At the r²SCAN+rVV10 level, Fe2Pt3 (Fdd2) shows a N(E) within ~0.4 eV of EF of 0.659 states/eV per atom, a spin polarization near the Fermi level of -51.61 % and a largest on-site spin moment of 3.391 μ_B.
According to DFT-LDA, Sn substituting for Si (4-fold site) in Mo2CoNiSi2 (R3m) (1 in 8) has a N(E) within ~0.4 eV of EF of 0.957 states/eV per atom.
According to r²SCAN+SOC, Zn at the Al position (8-fold site) in BaGa₄Al₃ (P4/mmm) (8.33% Zn) has a N(E) within ~0.4 eV of EF of 0.263 states/eV per atom.
At the r²SCAN+SOC level, a neutral H interstitial in TiTaAl4 (Cmcm) (36-atom cell) shows a N(E) within ~0.4 eV of EF of 0.416 states/eV per atom.